Relaxed structures from a DFT study of an ordered alloy with As on 1 of 8 P sites in InP (F-43m); neutral In8P7As cell of symmetry F-43m, in shear on (111) along [11-2]

They can include metastable forms, forms that only their symmetry keeps from distorting, and reference structures, such as a clean host or a free molecule. Many lattices were held, and may come from another functional.

The crystal with its guest (In8P7As), relaxed in r2SCAN with the lattice free:
{"group": "R3m", "cell": {"a": 8.387, "c": 20.545}, "sites": [["As", "3a", 0, 0, 0.1249], ["In", "3a", 0, 0, 0.5002], ["In", "3a", 0, 0, 0.9978], ["In", "9b", 0.0055, 0.5027, 0.5007], ["In", "9b", 0.1669, 0.3337, 0.3333], ["P", "3a", 0, 0, 0.625], ["P", "9b", 0.0004, 0.5002, 0.1249], ["P", "9b", 0.1669, 0.3338, 0.9584]]}

The crystal with its guest (In8P7As), relaxed in r2SCAN with its shear strain held at 1.4% and its other strains free:
{"group": "Cm", "cell": {"a": 14.461, "b": 8.405, "c": 8.437, "beta": 125.54}, "sites": [["As", "2a", 0.3752, 0.5, 0.1255], ["In", "2a", 0.0019, 0, 0.9975], ["In", "2a", 0.0019, 0, 0.5061], ["In", "2a", 0.4997, 0, 0.4999], ["In", "2a", 0.4997, 0, 0.9993], ["In", "4b", 0.2478, 0.2458, 0.9976], ["In", "4b", 0.2499, 0.2496, 0.4997], ["P", "2a", 0.3748, 0.5, 0.625], ["P", "2a", 0.3752, 0, 0.6253], ["P", "2a", 0.3755, 0, 0.1256], ["P", "4b", 0.1251, 0.2503, 0.1255], ["P", "4b", 0.1252, 0.2503, 0.6251]]}

The crystal with its guest (In8P7As), relaxed in r2SCAN with its shear strain held at 3.5% and its other strains free:
{"group": "Cm", "cell": {"a": 14.368, "b": 8.432, "c": 8.513, "beta": 126.0}, "sites": [["As", "2a", 0.3756, 0.5, 0.126], ["In", "2a", 0.0016, 0, 0.9969], ["In", "2a", 0.0017, 0, 0.5058], ["In", "2a", 0.4995, 0, 0.4996], ["In", "2a", 0.4996, 0, 0.9989], ["In", "4b", 0.2476, 0.2458, 0.9973], ["In", "4b", 0.2496, 0.2495, 0.4992], ["P", "2a", 0.3748, 0.5, 0.6252], ["P", "2a", 0.3754, 0, 0.6257], ["P", "2a", 0.3758, 0, 0.1261], ["P", "4b", 0.1254, 0.2502, 0.1258], ["P", "4b", 0.1254, 0.2502, 0.6256]]}

The crystal with its guest (In8P7As), relaxed in r2SCAN with its shear strain held at 7% and its other strains free:
{"group": "Cm", "cell": {"a": 14.222, "b": 8.479, "c": 8.638, "beta": 126.86}, "sites": [["As", "2a", 0.3762, 0.5, 0.1269], ["In", "2a", 0.001, 0, 0.996], ["In", "2a", 0.0012, 0, 0.5054], ["In", "2a", 0.4993, 0, 0.4992], ["In", "2a", 0.4993, 0, 0.9984], ["In", "4b", 0.2473, 0.2458, 0.9968], ["In", "4b", 0.249, 0.2494, 0.4984], ["P", "2a", 0.3749, 0.5, 0.6254], ["P", "2a", 0.3758, 0, 0.6263], ["P", "2a", 0.3765, 0, 0.1269], ["P", "4b", 0.1258, 0.2501, 0.1262], ["P", "4b", 0.1258, 0.2502, 0.6263]]}

The crystal with its guest (In8P7As), relaxed in r2SCAN with its shear strain held at 10.5% and its other strains free:
{"group": "Cm", "cell": {"a": 14.09, "b": 8.529, "c": 8.762, "beta": 127.81}, "sites": [["As", "2a", 0.3768, 0.5, 0.1275], ["In", "2a", 0.0004, 0, 0.9951], ["In", "2a", 0.0007, 0, 0.505], ["In", "2a", 0.4991, 0, 0.4991], ["In", "2a", 0.4991, 0, 0.998], ["In", "4b", 0.2471, 0.2458, 0.9965], ["In", "4b", 0.2484, 0.2491, 0.4977], ["P", "2a", 0.3748, 0.5, 0.6254], ["P", "2a", 0.3763, 0, 0.6268], ["P", "2a", 0.3772, 0, 0.1277], ["P", "4b", 0.1262, 0.2499, 0.1265], ["P", "4b", 0.1263, 0.25, 0.6269]]}

The crystal with its guest (In8P7As), relaxed in r2SCAN with its shear strain held at 14% and its other strains free:
{"group": "Cm", "cell": {"a": 13.97, "b": 8.579, "c": 8.886, "beta": 128.85}, "sites": [["As", "2a", 0.3778, 0.5, 0.1284], ["In", "2a", 0.0001, 0, 0.9943], ["In", "2a", 0.0001, 0, 0.5049], ["In", "2a", 0.4986, 0, 0.4988], ["In", "2a", 0.4988, 0, 0.9976], ["In", "4b", 0.2469, 0.246, 0.9963], ["In", "4b", 0.2476, 0.2489, 0.497], ["P", "2a", 0.3747, 0.5, 0.6253], ["P", "2a", 0.3765, 0, 0.6272], ["P", "2a", 0.3778, 0, 0.1283], ["P", "4b", 0.1266, 0.2501, 0.6276], ["P", "4b", 0.1266, 0.25, 0.1267]]}

The crystal with its guest (In8P7As), relaxed in r2SCAN with its shear strain held at 17.5% and its other strains free:
{"group": "Cm", "cell": {"a": 13.861, "b": 8.628, "c": 9.01, "beta": 129.92}, "sites": [["As", "2a", 0.3789, 0.5, 0.1294], ["In", "2a", 0.4982, 0, 0.4987], ["In", "2a", 0.4984, 0, 0.9971], ["In", "2a", 0.4995, 0.5, 0.9935], ["In", "2a", 0.4996, 0.5, 0.5047], ["In", "4b", 0.2467, 0.2487, 0.4962], ["In", "4b", 0.2468, 0.2461, 0.9962], ["P", "2a", 0.3745, 0.5, 0.6251], ["P", "2a", 0.3769, 0, 0.6275], ["P", "2a", 0.3786, 0, 0.1291], ["P", "4b", 0.1271, 0.2499, 0.1269], ["P", "4b", 0.1271, 0.25, 0.6282]]}

The crystal with its guest (In8P7As), relaxed in r2SCAN with its shear strain held at 21% and its other strains free:
{"group": "Cm", "cell": {"a": 13.758, "b": 8.677, "c": 9.131, "beta": 131.03}, "sites": [["As", "2a", 0.3799, 0.5, 0.1304], ["In", "2a", 0.4979, 0, 0.4986], ["In", "2a", 0.498, 0, 0.9966], ["In", "2a", 0.4988, 0.5, 0.9924], ["In", "2a", 0.499, 0.5, 0.5045], ["In", "4b", 0.2459, 0.2484, 0.4954], ["In", "4b", 0.2465, 0.246, 0.9961], ["P", "2a", 0.3742, 0.5, 0.6247], ["P", "2a", 0.3773, 0, 0.6278], ["P", "2a", 0.3795, 0, 0.13], ["P", "4b", 0.1276, 0.2498, 0.1272], ["P", "4b", 0.1277, 0.2499, 0.6288]]}

The crystal with its guest (In8P7As), relaxed in r2SCAN with its shear strain held at 24.5% and its other strains free:
{"group": "Cm", "cell": {"a": 13.67, "b": 8.723, "c": 9.253, "beta": 132.18}, "sites": [["As", "2a", 0.3809, 0.5, 0.1313], ["In", "2a", 0.4977, 0, 0.4985], ["In", "2a", 0.4977, 0, 0.9962], ["In", "2a", 0.498, 0.5, 0.9913], ["In", "2a", 0.4981, 0.5, 0.5042], ["In", "4b", 0.2449, 0.248, 0.4945], ["In", "4b", 0.2463, 0.2459, 0.9959], ["P", "2a", 0.3739, 0.5, 0.6242], ["P", "2a", 0.3779, 0, 0.6283], ["P", "2a", 0.3807, 0, 0.131], ["P", "4b", 0.1282, 0.2496, 0.1275], ["P", "4b", 0.1283, 0.2497, 0.6295]]}

The crystal with its guest (In8P7As), relaxed in r2SCAN with its shear strain held at 28% and its other strains free:
{"group": "Cm", "cell": {"a": 13.593, "b": 8.764, "c": 9.377, "beta": 133.35}, "sites": [["As", "2a", 0.3822, 0.5, 0.1325], ["In", "2a", 0.4969, 0.5, 0.99], ["In", "2a", 0.4972, 0.5, 0.5038], ["In", "2a", 0.4972, 0, 0.9957], ["In", "2a", 0.4974, 0, 0.4985], ["In", "4b", 0.2437, 0.2476, 0.4934], ["In", "4b", 0.2459, 0.2459, 0.9958], ["P", "2a", 0.3734, 0.5, 0.6236], ["P", "2a", 0.3787, 0, 0.6288], ["P", "2a", 0.382, 0, 0.1322], ["P", "4b", 0.1288, 0.2495, 0.1279], ["P", "4b", 0.129, 0.2495, 0.6303]]}

The crystal with its guest (In8P7As), relaxed in r2SCAN with its shear strain held at 31.5% and its other strains free:
{"group": "Cm", "cell": {"a": 13.53, "b": 8.798, "c": 9.502, "beta": 134.54}, "sites": [["As", "2a", 0.3842, 0.5, 0.1344], ["In", "2a", 0.4958, 0.5, 0.9883], ["In", "2a", 0.4961, 0.5, 0.5036], ["In", "2a", 0.4966, 0, 0.9952], ["In", "2a", 0.4969, 0, 0.4983], ["In", "4b", 0.2421, 0.2471, 0.4919], ["In", "4b", 0.2457, 0.246, 0.9958], ["P", "2a", 0.3726, 0.5, 0.6226], ["P", "2a", 0.3796, 0, 0.6295], ["P", "2a", 0.3835, 0, 0.1336], ["P", "4b", 0.1296, 0.2494, 0.1283], ["P", "4b", 0.1299, 0.2494, 0.6314]]}

The crystal with its guest (In8P7As), relaxed in r2SCAN with its shear strain held at 35% and its other strains free:
{"group": "Cm", "cell": {"a": 13.448, "b": 8.821, "c": 9.41, "beta": 134.27}, "sites": [["As", "2a", 0.25, 0, 0.3626], ["In", "2a", 0.0017, 0, 0.5058], ["In", "2a", 0.0087, 0.5, 0.514], ["In", "2a", 0.4914, 0.5, 0.9969], ["In", "2a", 0.4984, 0, 0.0026], ["In", "4b", 0.25, 0.2464, 0.01], ["In", "4b", 0.2502, 0.2536, 0.5048], ["P", "2a", 0.2498, 0.5, 0.8783], ["P", "2a", 0.2498, 0, 0.8692], ["P", "2a", 0.2499, 0.5, 0.3647], ["P", "4b", 0.0017, 0.2507, 0.3708], ["P", "4b", 0.4981, 0.2507, 0.8673]]}

The crystal with its guest (In8P7As), relaxed in r2SCAN with its shear strain held at 42% and its other strains free:
{"group": "Cm", "cell": {"a": 13.289, "b": 8.808, "c": 8.97, "beta": 131.84}, "sites": [["As", "2a", 0.2494, 0, 0.349], ["In", "2a", 0.002, 0, 0.5107], ["In", "2a", 0.0132, 0.5, 0.5218], ["In", "2a", 0.4877, 0.5, 0.9956], ["In", "2a", 0.4986, 0, 0.007], ["In", "4b", 0.2504, 0.2509, 0.506], ["In", "4b", 0.2505, 0.2441, 0.0174], ["P", "2a", 0.2494, 0.5, 0.3609], ["P", "2a", 0.2496, 0, 0.8658], ["P", "2a", 0.2496, 0.5, 0.8815], ["P", "4b", 0.003, 0.2505, 0.3689], ["P", "4b", 0.4963, 0.2504, 0.8615]]}

The crystal with its guest (In8P7As), relaxed in r2SCAN with its shear strain held at 45.5% and its other strains free:
{"group": "Cm", "cell": {"a": 13.237, "b": 8.746, "c": 8.769, "beta": 130.62}, "sites": [["As", "2a", 0.2484, 0, 0.3309], ["In", "2a", 0, 0.5, 0.0082], ["In", "2a", 0.0011, 0, 0.512], ["In", "2a", 0.0205, 0.5, 0.5355], ["In", "2a", 0.4807, 0.5, 0.9931], ["In", "4b", 0.2501, 0.2479, 0.5044], ["In", "4b", 0.2512, 0.2366, 0.0263], ["P", "2a", 0.2487, 0.5, 0.3564], ["P", "2a", 0.25, 0.5, 0.896], ["P", "2a", 0.2502, 0, 0.8583], ["P", "4b", 0.0058, 0.252, 0.3701], ["P", "4b", 0.4932, 0.2517, 0.854]]}

The crystal with its guest (In8P7As), relaxed in r2SCAN with its shear strain held at 38.5% and its other strains free:
{"group": "Cm", "cell": {"a": 13.363, "b": 8.822, "c": 9.187, "beta": 133.06}, "sites": [["As", "2a", 0.2497, 0, 0.3559], ["In", "2a", 0.0021, 0, 0.5083], ["In", "2a", 0.0109, 0.5, 0.5175], ["In", "2a", 0.4894, 0.5, 0.9962], ["In", "2a", 0.4985, 0, 0.0046], ["In", "4b", 0.2502, 0.2453, 0.0136], ["In", "4b", 0.2503, 0.2523, 0.5049], ["P", "2a", 0.2496, 0.5, 0.88], ["P", "2a", 0.2498, 0.5, 0.3628], ["P", "2a", 0.2498, 0, 0.8682], ["P", "4b", 0.0024, 0.2506, 0.37], ["P", "4b", 0.4971, 0.2506, 0.8647]]}

The crystal with its guest (In8P7As), relaxed in PBEsol with the lattice free:
{"group": "F-43m", "cell": {"a": 11.808}, "sites": [["As", "4b", 0, 0, 0.5], ["In", "16e", 0.1248, 0.1248, 0.1248], ["In", "16e", 0.1272, 0.1272, 0.6272], ["P", "4a", 0, 0, 0], ["P", "24g", 0.0003, 0.25, 0.25]]}

The crystal with its guest (In8P7As), relaxed in PBEsol with its shear strain held at 1.4% and its other strains free:
{"group": "Cm", "cell": {"a": 14.397, "b": 8.367, "c": 8.399, "beta": 125.55}, "sites": [["As", "2a", 0.3752, 0.5, 0.1254], ["In", "2a", 0.002, 0, 0.9974], ["In", "2a", 0.002, 0, 0.5063], ["In", "2a", 0.4997, 0, 0.4999], ["In", "2a", 0.4997, 0, 0.9992], ["In", "4b", 0.2477, 0.2456, 0.9975], ["In", "4b", 0.2499, 0.2496, 0.4998], ["P", "2a", 0.3747, 0.5, 0.6249], ["P", "2a", 0.3752, 0, 0.6253], ["P", "2a", 0.3756, 0, 0.1257], ["P", "4b", 0.1252, 0.2503, 0.1256], ["P", "4b", 0.1252, 0.2503, 0.625]]}

The crystal with its guest (In8P7As), relaxed in PBEsol with its shear strain held at 3.5% and its other strains free:
{"group": "Cm", "cell": {"a": 14.304, "b": 8.393, "c": 8.474, "beta": 126.02}, "sites": [["As", "2a", 0.3756, 0.5, 0.1261], ["In", "2a", 0.0017, 0, 0.9968], ["In", "2a", 0.0018, 0, 0.5061], ["In", "2a", 0.4995, 0, 0.4996], ["In", "2a", 0.4995, 0, 0.9989], ["In", "4b", 0.2475, 0.2457, 0.9972], ["In", "4b", 0.2496, 0.2495, 0.4992], ["P", "2a", 0.3748, 0.5, 0.6251], ["P", "2a", 0.3754, 0, 0.6257], ["P", "2a", 0.3759, 0, 0.1262], ["P", "4b", 0.1254, 0.2502, 0.1258], ["P", "4b", 0.1254, 0.2503, 0.6255]]}

The crystal with its guest (In8P7As), relaxed in PBEsol with its shear strain held at 7% and its other strains free:
{"group": "Cm", "cell": {"a": 14.156, "b": 8.441, "c": 8.597, "beta": 126.86}, "sites": [["As", "2a", 0.3763, 0.5, 0.127], ["In", "2a", 0.0011, 0, 0.9958], ["In", "2a", 0.0013, 0, 0.5057], ["In", "2a", 0.4992, 0, 0.4992], ["In", "2a", 0.4993, 0, 0.9984], ["In", "4b", 0.2472, 0.2457, 0.9967], ["In", "4b", 0.249, 0.2493, 0.4984], ["P", "2a", 0.3747, 0.5, 0.6253], ["P", "2a", 0.3758, 0, 0.6264], ["P", "2a", 0.3765, 0, 0.127], ["P", "4b", 0.1258, 0.2501, 0.1263], ["P", "4b", 0.1258, 0.2502, 0.6263]]}

The crystal with its guest (In8P7As), relaxed in PBEsol with its shear strain held at 10.5% and its other strains free:
{"group": "Cm", "cell": {"a": 14.024, "b": 8.49, "c": 8.722, "beta": 127.81}, "sites": [["As", "2a", 0.377, 0.5, 0.1279], ["In", "2a", 0.0005, 0, 0.9949], ["In", "2a", 0.0008, 0, 0.5055], ["In", "2a", 0.4989, 0, 0.4989], ["In", "2a", 0.499, 0, 0.9978], ["In", "4b", 0.247, 0.2457, 0.9964], ["In", "4b", 0.2483, 0.249, 0.4976], ["P", "2a", 0.3746, 0.5, 0.6253], ["P", "2a", 0.3763, 0, 0.6269], ["P", "2a", 0.3773, 0, 0.1278], ["P", "4b", 0.1262, 0.25, 0.1266], ["P", "4b", 0.1263, 0.2501, 0.627]]}

The crystal with its guest (In8P7As), relaxed in PBEsol with its shear strain held at 14% and its other strains free:
{"group": "Cm", "cell": {"a": 13.902, "b": 8.54, "c": 8.844, "beta": 128.84}, "sites": [["As", "2a", 0.3779, 0.5, 0.1287], ["In", "2a", 0.0001, 0, 0.5052], ["In", "2a", 0.4987, 0, 0.4989], ["In", "2a", 0.4988, 0, 0.9975], ["In", "2a", 0.4999, 0.5, 0.9938], ["In", "4b", 0.2469, 0.2456, 0.9962], ["In", "4b", 0.2475, 0.2487, 0.4968], ["P", "2a", 0.3743, 0.5, 0.625], ["P", "2a", 0.3767, 0, 0.6273], ["P", "2a", 0.3781, 0, 0.1287], ["P", "4b", 0.1266, 0.2499, 0.1268], ["P", "4b", 0.1268, 0.25, 0.6277]]}

The crystal with its guest (In8P7As), relaxed in PBEsol with its shear strain held at 17.5% and its other strains free:
{"group": "Cm", "cell": {"a": 13.79, "b": 8.593, "c": 8.965, "beta": 129.92}, "sites": [["As", "2a", 0.3789, 0.5, 0.1296], ["In", "2a", 0.4984, 0, 0.997], ["In", "2a", 0.4984, 0, 0.4987], ["In", "2a", 0.4994, 0.5, 0.9931], ["In", "2a", 0.4996, 0.5, 0.5051], ["In", "4b", 0.2466, 0.2458, 0.9961], ["In", "4b", 0.2467, 0.2485, 0.496], ["P", "2a", 0.3742, 0.5, 0.6248], ["P", "2a", 0.3771, 0, 0.6276], ["P", "2a", 0.3788, 0, 0.1294], ["P", "4b", 0.1271, 0.2499, 0.127], ["P", "4b", 0.1272, 0.25, 0.6283]]}

The crystal with its guest (In8P7As), relaxed in PBEsol with its shear strain held at 21% and its other strains free:
{"group": "Cm", "cell": {"a": 13.692, "b": 8.642, "c": 9.087, "beta": 131.03}, "sites": [["As", "2a", 0.3801, 0.5, 0.1307], ["In", "2a", 0.498, 0, 0.4985], ["In", "2a", 0.498, 0, 0.9965], ["In", "2a", 0.4987, 0.5, 0.9919], ["In", "2a", 0.4989, 0.5, 0.5049], ["In", "4b", 0.2457, 0.2482, 0.4951], ["In", "4b", 0.2465, 0.2459, 0.996], ["P", "2a", 0.3738, 0.5, 0.6243], ["P", "2a", 0.3776, 0, 0.628], ["P", "2a", 0.3798, 0, 0.1303], ["P", "4b", 0.1276, 0.2498, 0.1273], ["P", "4b", 0.1278, 0.2499, 0.629]]}

The crystal with its guest (In8P7As), relaxed in PBEsol with its shear strain held at 24.5% and its other strains free:
{"group": "Cm", "cell": {"a": 13.6, "b": 8.689, "c": 9.206, "beta": 132.19}, "sites": [["As", "2a", 0.3817, 0.5, 0.1323], ["In", "2a", 0.4975, 0, 0.9959], ["In", "2a", 0.4976, 0, 0.4984], ["In", "2a", 0.4979, 0.5, 0.9906], ["In", "2a", 0.4982, 0.5, 0.5052], ["In", "4b", 0.2445, 0.2477, 0.494], ["In", "4b", 0.2463, 0.246, 0.9961], ["P", "2a", 0.3732, 0.5, 0.6236], ["P", "2a", 0.3781, 0, 0.6282], ["P", "2a", 0.3809, 0, 0.1312], ["P", "4b", 0.1282, 0.2497, 0.1275], ["P", "4b", 0.1285, 0.2498, 0.6298]]}

The crystal with its guest (In8P7As), relaxed in PBEsol with its shear strain held at 28% and its other strains free:
{"group": "Cm", "cell": {"a": 13.518, "b": 8.729, "c": 9.326, "beta": 133.36}, "sites": [["As", "2a", 0.3839, 0.5, 0.1343], ["In", "2a", 0.4968, 0.5, 0.9885], ["In", "2a", 0.4971, 0, 0.9955], ["In", "2a", 0.4971, 0.5, 0.5052], ["In", "2a", 0.4972, 0, 0.4984], ["In", "4b", 0.2427, 0.247, 0.4924], ["In", "4b", 0.2464, 0.2461, 0.9962], ["P", "2a", 0.3719, 0.5, 0.6221], ["P", "2a", 0.3789, 0, 0.6289], ["P", "2a", 0.3826, 0, 0.1329], ["P", "4b", 0.1289, 0.2495, 0.1277], ["P", "4b", 0.1292, 0.2496, 0.6309]]}

The crystal with its guest (In8P7As), relaxed in PBEsol with its shear strain held at 35% and its other strains free:
{"group": "Cm", "cell": {"a": 13.374, "b": 8.762, "c": 9.356, "beta": 134.27}, "sites": [["As", "2a", 0.2498, 0, 0.3529], ["In", "2a", 0.002, 0, 0.5072], ["In", "2a", 0.0137, 0.5, 0.52], ["In", "2a", 0.4864, 0.5, 0.9925], ["In", "2a", 0.4981, 0, 0.0031], ["In", "4b", 0.2501, 0.2515, 0.502], ["In", "4b", 0.2501, 0.2436, 0.0148], ["P", "2a", 0.2498, 0.5, 0.3628], ["P", "2a", 0.2499, 0.5, 0.8856], ["P", "2a", 0.25, 0, 0.8691], ["P", "4b", 0.0033, 0.2509, 0.3719], ["P", "4b", 0.4965, 0.2509, 0.8649]]}

The crystal with its guest (In8P7As), relaxed in PBEsol with its shear strain held at 38.5% and its other strains free:
{"group": "Cm", "cell": {"a": 13.28, "b": 8.723, "c": 9.124, "beta": 133.05}, "sites": [["As", "2a", 0.2495, 0, 0.331], ["In", "2a", 0.0021, 0, 0.5079], ["In", "2a", 0.0244, 0.5, 0.5366], ["In", "2a", 0.4759, 0.5, 0.9872], ["In", "2a", 0.4984, 0, 0.0028], ["In", "4b", 0.2501, 0.2472, 0.4966], ["In", "4b", 0.2505, 0.2349, 0.0256], ["P", "2a", 0.2495, 0.5, 0.3572], ["P", "2a", 0.2497, 0.5, 0.9041], ["P", "2a", 0.25, 0, 0.8637], ["P", "4b", 0.007, 0.2525, 0.3742], ["P", "4b", 0.4926, 0.2526, 0.8585]]}

The crystal with its guest (In8P7As), relaxed in PBEsol with its shear strain held at 31.5% and its other strains free:
{"group": "Cm", "cell": {"a": 13.452, "b": 8.755, "c": 9.449, "beta": 134.55}, "sites": [["As", "2a", 0.3894, 0.5, 0.1398], ["In", "2a", 0.4952, 0.5, 0.9846], ["In", "2a", 0.496, 0, 0.994], ["In", "2a", 0.4962, 0.5, 0.5069], ["In", "2a", 0.4964, 0, 0.4982], ["In", "4b", 0.2394, 0.2457, 0.4891], ["In", "4b", 0.2474, 0.247, 0.9975], ["P", "2a", 0.3686, 0.5, 0.6185], ["P", "2a", 0.3793, 0, 0.6292], ["P", "2a", 0.385, 0, 0.1352], ["P", "4b", 0.1297, 0.2493, 0.1273], ["P", "4b", 0.1304, 0.2495, 0.6329]]}

The crystal with its guest (In8P7As), relaxed in RPBE with the lattice free:
{"group": "F-43m", "cell": {"a": 12.092}, "sites": [["As", "4d", 0.25, 0.25, 0.75], ["In", "16e", 0.1228, 0.1228, 0.6228], ["In", "16e", 0.1252, 0.1252, 0.1252], ["P", "4c", 0.25, 0.25, 0.25], ["P", "24f", 0, 0, 0.2498]]}

The crystal with its guest (In8P7As), relaxed in RPBE with its shear strain held at 1.4% and its other strains free:
{"group": "Cm", "cell": {"a": 14.743, "b": 8.567, "c": 8.601, "beta": 125.54}, "sites": [["As", "2a", 0.3752, 0.5, 0.1254], ["In", "2a", 0.002, 0, 0.9974], ["In", "2a", 0.0021, 0, 0.5065], ["In", "2a", 0.4997, 0, 0.4999], ["In", "2a", 0.4997, 0, 0.9993], ["In", "4b", 0.2476, 0.2455, 0.9975], ["In", "4b", 0.25, 0.2497, 0.4998], ["P", "2a", 0.3748, 0.5, 0.625], ["P", "2a", 0.3751, 0, 0.6253], ["P", "2a", 0.3754, 0, 0.1255], ["P", "4b", 0.1251, 0.2502, 0.1254], ["P", "4b", 0.1252, 0.2502, 0.6251]]}

The crystal with its guest (In8P7As), relaxed in RPBE with its shear strain held at 3.5% and its other strains free:
{"group": "Cm", "cell": {"a": 14.65, "b": 8.592, "c": 8.68, "beta": 126.0}, "sites": [["As", "2a", 0.3756, 0.5, 0.126], ["In", "2a", 0.0017, 0, 0.9968], ["In", "2a", 0.0018, 0, 0.5063], ["In", "2a", 0.4995, 0, 0.4996], ["In", "2a", 0.4996, 0, 0.9989], ["In", "4b", 0.2475, 0.2455, 0.9972], ["In", "4b", 0.2496, 0.2495, 0.4993], ["P", "2a", 0.3749, 0.5, 0.6252], ["P", "2a", 0.3754, 0, 0.6256], ["P", "2a", 0.3758, 0, 0.126], ["P", "4b", 0.1254, 0.2501, 0.1257], ["P", "4b", 0.1254, 0.2502, 0.6256]]}

The crystal with its guest (In8P7As), relaxed in RPBE with its shear strain held at 7% and its other strains free:
{"group": "Cm", "cell": {"a": 14.505, "b": 8.635, "c": 8.81, "beta": 126.85}, "sites": [["As", "2a", 0.3762, 0.5, 0.1269], ["In", "2a", 0.0012, 0, 0.996], ["In", "2a", 0.0014, 0, 0.5059], ["In", "2a", 0.4993, 0, 0.4993], ["In", "2a", 0.4993, 0, 0.9984], ["In", "4b", 0.2472, 0.2456, 0.9967], ["In", "4b", 0.2491, 0.2493, 0.4985], ["P", "2a", 0.3749, 0.5, 0.6254], ["P", "2a", 0.3758, 0, 0.6262], ["P", "2a", 0.3763, 0, 0.1267], ["P", "4b", 0.1257, 0.25, 0.1261], ["P", "4b", 0.1258, 0.2501, 0.6263]]}

The crystal with its guest (In8P7As), relaxed in RPBE with its shear strain held at 10.5% and its other strains free:
{"group": "Cm", "cell": {"a": 14.369, "b": 8.685, "c": 8.938, "beta": 127.78}, "sites": [["As", "2a", 0.3769, 0.5, 0.1276], ["In", "2a", 0.0007, 0, 0.9951], ["In", "2a", 0.0009, 0, 0.5056], ["In", "2a", 0.499, 0, 0.499], ["In", "2a", 0.4991, 0, 0.998], ["In", "4b", 0.247, 0.2456, 0.9964], ["In", "4b", 0.2485, 0.2491, 0.4979], ["P", "2a", 0.3749, 0.5, 0.6254], ["P", "2a", 0.3761, 0, 0.6266], ["P", "2a", 0.3769, 0, 0.1274], ["P", "4b", 0.1261, 0.25, 0.1264], ["P", "4b", 0.1262, 0.2501, 0.6269]]}

The crystal with its guest (In8P7As), relaxed in RPBE with its shear strain held at 14% and its other strains free:
{"group": "Cm", "cell": {"a": 14.249, "b": 8.733, "c": 9.067, "beta": 128.79}, "sites": [["As", "2a", 0.3776, 0.5, 0.1284], ["In", "2a", 0.0002, 0, 0.9943], ["In", "2a", 0.0004, 0, 0.5054], ["In", "2a", 0.4987, 0, 0.4989], ["In", "2a", 0.4988, 0, 0.9976], ["In", "4b", 0.2468, 0.2456, 0.9962], ["In", "4b", 0.2478, 0.2489, 0.4972], ["P", "2a", 0.3748, 0.5, 0.6254], ["P", "2a", 0.3765, 0, 0.627], ["P", "2a", 0.3776, 0, 0.1281], ["P", "4b", 0.1265, 0.2499, 0.1266], ["P", "4b", 0.1266, 0.25, 0.6275]]}

The crystal with its guest (In8P7As), relaxed in RPBE with its shear strain held at 17.5% and its other strains free:
{"group": "Cm", "cell": {"a": 14.142, "b": 8.781, "c": 9.195, "beta": 129.86}, "sites": [["As", "2a", 0.3785, 0.5, 0.1292], ["In", "2a", 0.4985, 0, 0.4988], ["In", "2a", 0.4985, 0, 0.9973], ["In", "2a", 0.4997, 0.5, 0.9935], ["In", "2a", 0.4998, 0.5, 0.5052], ["In", "4b", 0.2465, 0.2456, 0.996], ["In", "4b", 0.2471, 0.2486, 0.4965], ["P", "2a", 0.3747, 0.5, 0.6252], ["P", "2a", 0.3769, 0, 0.6274], ["P", "2a", 0.3783, 0, 0.1287], ["P", "4b", 0.1269, 0.2498, 0.1269], ["P", "4b", 0.127, 0.2499, 0.628]]}

The crystal with its guest (In8P7As), relaxed in RPBE with its shear strain held at 21% and its other strains free:
{"group": "Cm", "cell": {"a": 14.047, "b": 8.827, "c": 9.323, "beta": 130.99}, "sites": [["As", "2a", 0.3796, 0.5, 0.1301], ["In", "2a", 0.4981, 0, 0.4986], ["In", "2a", 0.4982, 0, 0.9969], ["In", "2a", 0.4992, 0.5, 0.9925], ["In", "2a", 0.4992, 0.5, 0.505], ["In", "4b", 0.2462, 0.2484, 0.4957], ["In", "4b", 0.2464, 0.2457, 0.9959], ["P", "2a", 0.3744, 0.5, 0.6249], ["P", "2a", 0.3773, 0, 0.6278], ["P", "2a", 0.3791, 0, 0.1295], ["P", "4b", 0.1275, 0.2498, 0.1271], ["P", "4b", 0.1275, 0.2499, 0.6286]]}

The crystal with its guest (In8P7As), relaxed in RPBE with its shear strain held at 24.5% and its other strains free:
{"group": "Cm", "cell": {"a": 13.96, "b": 8.869, "c": 9.45, "beta": 132.13}, "sites": [["As", "2a", 0.3809, 0.5, 0.1313], ["In", "2a", 0.4977, 0, 0.4985], ["In", "2a", 0.4978, 0, 0.9964], ["In", "2a", 0.4984, 0.5, 0.9914], ["In", "2a", 0.4984, 0.5, 0.5049], ["In", "4b", 0.2451, 0.248, 0.4948], ["In", "4b", 0.2461, 0.2458, 0.9957], ["P", "2a", 0.374, 0.5, 0.6244], ["P", "2a", 0.3779, 0, 0.6283], ["P", "2a", 0.3801, 0, 0.1304], ["P", "4b", 0.128, 0.2497, 0.1275], ["P", "4b", 0.1281, 0.2498, 0.6292]]}

The crystal with its guest (In8P7As), relaxed in RPBE with its shear strain held at 28% and its other strains free:
{"group": "Cm", "cell": {"a": 13.89, "b": 8.908, "c": 9.58, "beta": 133.31}, "sites": [["As", "2a", 0.3825, 0.5, 0.1328], ["In", "2a", 0.4973, 0, 0.9959], ["In", "2a", 0.4974, 0.5, 0.9898], ["In", "2a", 0.4974, 0, 0.4983], ["In", "2a", 0.4976, 0.5, 0.5048], ["In", "4b", 0.2439, 0.2475, 0.4936], ["In", "4b", 0.2459, 0.2458, 0.9957], ["P", "2a", 0.3735, 0.5, 0.6237], ["P", "2a", 0.3787, 0, 0.6288], ["P", "2a", 0.3813, 0, 0.1315], ["P", "4b", 0.1287, 0.2496, 0.1278], ["P", "4b", 0.1288, 0.2496, 0.6301]]}
